DFT results

monoclinic SnRu₂Se₄ in P2₁ / r2SCAN+rVV10 / density: 7.86 g/cm³ / energy above competing phases: 84 meV/atom / cohesive energy: 4.37 eV/atom / states at Fermi level: 0.11 per eV per atom
WC-type MoN in P-6m2 / r2SCAN / density: 9.06 g/cm³ / energy above competing phases: 140 meV/atom / cohesive energy: 5.62 eV/atom / states at Fermi level: 0.53 per eV per atom [experiment: MoN (hexagonal): density 9.2 g/cm³ (298 K)]
triclinic HfWO₅ in P1̄ / r2SCAN+rVV10 / density: 8.76 g/cm³ / energy above competing phases: 29 meV/atom / cohesive energy: 7.15 eV/atom
tetragonal Ti₂Co₂NiCuIn₂ in P4̄m2 / PBEsol / density: 8.48 g/cm³ / energy above competing phases: 22 meV/atom / states at Fermi level: 0.69 per eV per atom